Simulation summary

According to mBEEF, a neutral vacant Zn site (VZn) (site 6 of 7) in ordered Hg$_{0.125}$Zn$_{0.875}$S$_{0.75}$Se$_{0.25}$ (space group P3m1) (cell size N$_{atoms}$ = 48) (remark: doubtful: the moment doesn't fit the electron count, so bands are partly filled on this k-mesh) has a M$_{tot}$ per cell of 0.743 μ_B and a maximum spin magnetic moment on a single atom of 0.069 μ_B.
At the TASK level, a (110) film of YAuAgIn (about 10 Å thick, with Cd for the outermost Ag) shows a work function of 3.6 eV.
At the SOGGA level, the (100) surface of Pd4Cu5 (space group I4/mmm) (8.0 Å film) shows a calculated energy band gap of 0.0 eV.
At the WC level, ZnSr (space group Pnma) (remark: doubtful: it includes the strain energy of another functional's geometry) shows a ΔH$_f$ of -0.2 eV per atom.
According to hybrid DFT (HSE06), a neutral vacant Ba site (VBa) in ordered BaIn$_{3.5}$Al$_{0.5}$ (space group P$\bar{4}$m2) (30-atom supercell, elemental reference states) (remark: doubtful: it includes the strain energy of another functional's geometry) has an E$_f$ of 3.0 eV.
According to MACE-MPA-0 (machine-learned potential), substitutional C on the N site (CN) (4-fold site) in NbBa$_5$N$_4$F$_2$ (space group Amm2) (site fraction 1/16) has an energy of substitution of 2.7 eV.
At the r2SCAN+rVV10 level, Co substituting for Cr in Zn2CrAl3O8 (space group R-3m) (1 in 4) (remark: doubtful: the run may have ended in a false, metastable or unconverged electronic or spin state) shows a calculated largest energy gap near the Fermi level of 2.169 eV and a calculated ε(lowest unoccupied) − ε(highest occupied) of 0.230 eV.
According to DFT-PBEsol, Zn$_2$AuZr (space group Fm$\bar{3}$m) has a minimum optical phonon frequency ω$_{min}$ at the Γ point (imaginary modes negative) of 99.86 cm⁻¹.
According to DFT-PBEsol, substitutional Cu on the Ni site (CuNi) in Ni$_4$CeMg (space group F$\bar{4}$3m) (site fraction 1/32) has an a of 6.932 Å, a mean dopant-site bond length (CN = 6) of 2.457 Å and a per-atom volume change ΔV/V$_0$ of 0.274 %.
At the DFT (LDA) level, substitutional Sb on the Si site (SbSi) (site 2 of 3) in ordered Sn$_{0.0625}$Ge$_{0.75}$Si$_{0.1875}$ (space group P3m1) (site fraction 1/9) (remark: doubtful: it includes the strain energy of another functional's geometry) shows an energy of substitution of 0.7 eV.
At the r2SCAN+D3(BJ)-ATM level, substitutional Al on the In site (AlIn) in Ga$_5$InS$_6$ (space group P3m1) (site fraction 1/4) shows an energy of substitution of -1.0 eV.
At the hybrid DFT (HSE06) level, YbHBr (space group P4/nmm) shows an average volume per atom of 22 Å³/atom.
At the PET-OMat-S (machine-learned potential) level, ordered La$_2$Cu$_4$As$_{2.5}$P$_{0.5}$ (space group C2) shows a Hill shear modulus of 28.80 GPa, a modulus of elasticity (Hill average) of 77.19 GPa, a highest zone-center phonon frequency of the computed cell of 303.9 cm⁻¹, a mixing enthalpy with respect to I$\bar{4}$m2 La$_2$Cu$_4$P$_3$ and I$\bar{4}$m2 La$_2$Cu$_4$As$_3$ of 5.408 meV atom⁻¹, a Poisson's ratio (Voigt–Reuss–Hill average) of 0.340 and a longitudinal wave velocity of the polycrystalline aggregate of 4.117 km/s.
According to BEEF-vdW, a neutral vacant Ni site (VNi) (site 1 of 4) in Ni$_8$HfMg$_3$ (space group Cm) (36-atom supercell, elemental reference states) (remark: doubtful: it includes the strain energy of another functional's geometry) has an E$_f$ of 1.4 eV.
According to hybrid DFT (HSE06), Se substituting for Sb (next to 3 Al and 1 Ga) in Ga6AlAs5Sb2 (space group P1) (1 in 6) (remark: doubtful: it includes the strain energy of another functional's geometry) has an energy of substitution of -0.4 eV.
At the mBEEF level, substitutional Sn on the P site (SnP) in Ag$_3$PSe$_4$ (space group P$\bar{4}$3n) (site fraction 1/4) (remark: doubtful: it includes the strain energy of another functional's geometry) shows an energy of substitution of -0.1 eV.